Computed values

We ran DFT-r2SCAN on CuSi2P3 (Cc) and found that its bulk modulus is 105 GPa. When the (111) surface of Ba2ZnTeO6 (Fm-3m) is calculated with DFT-PBEsol, the ionization energy is 4.8 eV. We ran r2SCAN+rVV10 on CaY3 (P-6m2) and found that its formation energy is 0.0 eV per atom. We ran r2SCANh on Sr$_{16}$Ge$_7$RuO$_{32}$ (P1) and found that its formation energy is -2.7 eV per atom. We ran DFT-r2SCAN on Ga$_4$SnC$_4$ (P6$_3$mc) and found that its magnetic moment is 0.0 μB per atom. We ran HSEsol on Cd$_7$Al$_8$SnSb$_8$Te$_8$ (P1) and found that its computed band gap with spin-orbit coupling is 1.16 eV, its density is 5.17 g/cm³ and its energy above competing phases is 58 meV/atom. We ran the study of adsorption in HSE06 (starting from r2SCAN's structures) on the (013) surface plane of TaAl$_2$ (Pnma) and found that its adsorption energy of H by HSE06 is -0.817 eV. When Ca$_2$InN (Cmcm) is calculated with DFT (LDA), the bulk modulus is 54 GPa. We ran DFT-r2SCAN on Lu2WO6 (P2/c) and found that its energy of the cheapest swap of two unlike atoms is 2.58 eV. When Ba2CdBr6 (P21/c) is calculated with DFT-r2SCAN, the formation energy is -2.0 eV per atom. We ran the study of doping limits (r2SCAN+rVV10, against HSE06's band edges) on YAM (Y$_4$Al$_2$O$_9$) and found that its n-type doping limit below the conduction-band bottom is 0.67 eV and its p-type doping limit above the valence-band top is 1.28 eV. We ran DFT-r2SCAN on Cu2SeCl (I-42d) and found that its formation energy is -0.4 eV per atom. When BaCd$_{15}$O$_{16}$ (Im$\bar{3}$m) is calculated with DFT-HSE06, the computed band gap is 0.9 eV. We ran DFT-HSE06 on Cu2CdGeTeS3 (Cm) and found that its computed least direct gap is 1.25 eV. We ran DFT-r2SCAN on Zr$_4$Pt$_2$C (Fd$\bar{3}$m) and found that its formation energy is -1.0 eV per atom. When the (201) surface plane of ZrNiGe (Pnma) (spin-restricted) is calculated with DFT-r2SCAN, the surface energy is 2.1 J/m².